Simulation summary

At the r²SCAN molecular dynamics level, the recoil ejection of Si from the surface of bare NiSi(010), in the setting Pnma, whose b is the shortest axis (kick 25° from the outward normal at a random open azimuth to the Si atom, which has 4 Si-Ni and 1 Si-Si bonds to the surface and lies 0.01 Å below the highest atom, 1.13 nm² cell at 0 K, one trajectory after a recoil of 9.137 eV) shows an elevation of Si relative to its starting height at an elapsed time of 71.06 fs of 3.54 angstrom, an elevation of Si relative to its starting height at an elapsed time of 90.51 fs of 4.03 angstrom and an elevation of Si relative to its starting height at an elapsed time of 113 fs of 4.51 angstrom.